Simulation summary

## Fr3CsPt2H4 in Amm2, +1.5% biaxial strain in the (100) plane
HSE06 results
distance from francium to the furthest atom in its first coordination sphere: 3.740 Å